C4H12N12Na2O6 [C2/m] by r2SCAN+rVV10 → formation energy -0.48 eV/atom
La7Zn3 [C2/m] by r²SCAN → formation energy -0.19 eV/atom
monoclinic WMgBaF₇ [P2₁/c, No. 14] by r2SCAN+U → formation energy -3.43 eV/atom
tetragonal ZnRh₂Nb [I4/mmm, No. 139] by r²SCAN → formation energy -0.59 eV/atom
monoclinic La₄Ge₂N [P2₁/m, No. 11] by r²SCAN → formation energy -1.04 eV/atom
LiCmW2O8 [P-1] by r²SCAN → formation energy -2.68 eV/atom
trigonal MoSrF₆ [P312, No. 149] by r2SCAN+U → formation energy -3.31 eV/atom
monoclinic C₉H₁₀AgNO₂ [P2₁, No. 4] by r2SCAN+rVV10 → formation energy -0.22 eV/atom
MgAg2Au8 [C2/m] by r²SCAN → formation energy -0.19 eV/atom
tetragonal AcNaS₂ [I4₁/amd, No. 141] by r2SCAN+rVV10 → formation energy -2.11 eV/atom
hexagonal CaC₆ [P6₃/mmc, No. 194] by r²SCAN → formation energy -0.06 eV/atom
La8P3SeS4 [R-3m] by r2SCAN+rVV10 → formation energy -2.25 eV/atom
Ta5Nb2Co6 [R-3m] by r²SCAN → formation energy -0.13 eV/atom
hexagonal AcO₃H₃ [P6₃/m, No. 176] by r²SCAN → formation energy -2.09 eV/atom
monoclinic C₆H₈ClNO [P2₁/c, No. 14] by r2SCAN+rVV10 → formation energy -0.28 eV/atom
monoclinic Au₃Pd₈ [C2/m, No. 12] by r²SCAN → formation energy -0.06 eV/atom
monoclinic Zn₂AgCa₂ [C2/c, No. 15] by r²SCAN → formation energy -0.27 eV/atom
monoclinic VSrRbSe₄ [P2₁/m, No. 11] by r2SCAN+rVV10 → formation energy -1.42 eV/atom
trigonal AuLaAs [P3m1, No. 156] by r²SCAN → formation energy -1.12 eV/atom
Cs3NpSb2Te6 [C2/m] by r2SCAN+rVV10 → formation energy -0.89 eV/atom
rhombohedral K₃Na₃Nb₈O₃₅P₅ [R32, No. 155] by r²SCAN → formation energy -2.73 eV/atom
rhombohedral LaLuO₃ (lanthanum lutetium oxide) [R3̄, No. 148] by r²SCAN → formation energy -3.71 eV/atom
Fe2VBr8 [C2/m] by r2SCAN+U+rVV10 → formation energy -0.78 eV/atom
IrPdSb4 [P21/c] by r²SCAN → formation energy -0.34 eV/atom